HISS+SOC gives an orthorhombic La2AlSi(010) slab (space group Amm2) (thickness t = 6.7 Å) a WF of 3.23 eV. PBEsol predicts that the (110) surface of Pt5Ge (space group C2/m) (8.9 Å film) has a WF of 5.47 eV. PBEsol+D3(BJ) gives a rhombohedral AuSn2Sb(11-20) slab (space group R3m) (thickness t = 4.1 Å) a WF of 4.59 eV. r²SCAN predicts that a tetragonal TiAu3Zn2(110) slab (space group P4/mmm) (thickness t = 10.8 Å) has a WF of 4.56 eV. r²SCAN gives a tetragonal CaRh2Al2(100) slab (space group P4/mbm) (thickness t = 3.7 Å) a WF of 4.19 eV. vdW-DF-cx predicts that a monoclinic AgGe2As3(010) slab (space group Cc) (thickness t = 18.3 Å) (remark: doubtful) has a WF of 4.70 eV. r²SCAN predicts that an orthorhombic AgAsS(001) slab (space group Pnma) (thickness t = 8.9 Å) has a WF of 4.86 eV. r2SCAN+D3(BJ)-ATM gives an orthorhombic Zn2ZrGe2(100) slab (space group Cmcm) (thickness t = 7.6 Å) a WF of 4.57 eV. PBEsol gives a (10-10) slab of Pd6InBi2 (~13 Å thick, indexed on the ordered crystal's axes, outermost Pd replaced by Ag) a WF of 4.32 eV. r2SCAN+rVV10 gives an orthorhombic Pd3Sb2(010) slab (space group Ibam) (thickness t = 16.3 Å) a WF of 4.69 eV. vdW-DF-C09 gives a (100) slab of Ca2Au2Al (~15 Å thick, indexed on the ordered crystal's axes, outermost Au replaced by Hg) a WF of 1.84 eV. r²SCAN gives a (001) slab of Fe4Al3 (parent-cubic {100} orientation, with a thickness of about 10 Å) a WF of 3.65 eV. MVS gives a monoclinic Sc6Se5(010) slab (space group C2/m) (thickness t = 11.3 Å) a WF of 3.32 eV. r2SCAN+rVV10 predicts that the (001) surface of Ag2Al (space group P4/nmm) (12.0 Å film) has a WF of 4.64 eV. MVS gives a tetragonal VNi(110) slab (space group P4/nmm) (thickness t = 10.4 Å) a WF of 4.85 eV. LDA gives a tetragonal ScMo2Al4(101) slab (space group I4/mmm) (thickness t = 4.1 Å) a WF of 4.68 eV. r²SCAN predicts that a (0001) slab of Ta5Mo2 (around 13 Å thick, {111} surface in the parent cubic setting, substitutional W on the outermost Ta sites) has a WF of 4.12 eV. PBEsol gives the (100) surface of YFe2GeP (space group I4mm) (5.8 Å film) (remark: doubtful) a WF of 4.17 eV. r²SCAN gives a hexagonal Ru3Ir(0001) slab (space group P63/mmc) (thickness t = 8.6 Å) a WF of 5.20 eV. LDA predicts that the (110) surface of rock-salt InAs (space group Fm-3m) (4.0 Å film) has a WF of 4.80 eV. When InAs (F-43m) is measured, the work function is 4.9 eV (single crystal, (110) face, cleaved facet). BEEF-vdW gives a hexagonal MnCuGa(10-10) slab (space group P63/mmc) (thickness t = 10.6 Å) a WF of 4.82 eV. HISS gives a tetragonal Ti3Nb2Ru5(101) slab (space group P4/mmm) (thickness t = 9.0 Å) a WF of 3.76 eV. optB88-vdW gives a tetragonal Pd4Te(110) slab (space group P-421c) (thickness t = 15.2 Å) a WF of 4.76 eV. PBEsol gives a tetragonal Zr4NiGe(100) slab (space group I422) (thickness t = 9.7 Å) a WF of 3.15 eV. WC gives a monoclinic FePdSb4(010) slab (space group P21/c) (thickness t = 6.4 Å) (remark: doubtful: the cells may differ in a second way, such as a distortion that only some of them made, so their differences needn't come from the stated change) a WF of 4.44 eV. HSE06 gives a tetragonal CoPt3(100) slab (space group I4/mmm) (thickness t = 3.8 Å) a WF of 5.23 eV. r²SCAN gives a tetragonal GeTe(110) slab (space group P4/m) (thickness t = 13.8 Å) a WF of 4.49 eV. When GeTe (R3m) is measured, the work function is 4.8 eV (2e+20 carriers per cm³, p-type, from Al-Al2O3-GeTe junction, tunnelling). vdW-DF-C09 predicts that a tetragonal BaZn2InSn(100) slab (space group P4/nmm) (thickness t = 9.3 Å) has a WF of 3.13 eV. HSE06 gives a tetragonal Zr2AuAl2(100) slab (space group P4/mbm) (thickness t = 9.8 Å) a WF of 3.81 eV. HSE06 gives an orthorhombic BaIrP(001) slab (space group Cmce) (thickness t = 11.5 Å) a WF of 3.89 eV. PBEsol gives an orthorhombic Au4InSn2(010) slab (space group Pbam) (thickness t = 15.6 Å) a WF of 4.45 eV. OFR2 gives an orthorhombic ZrSnTe4(110) slab (space group Imma) (thickness t = 14.0 Å) a WF of 5.28 eV.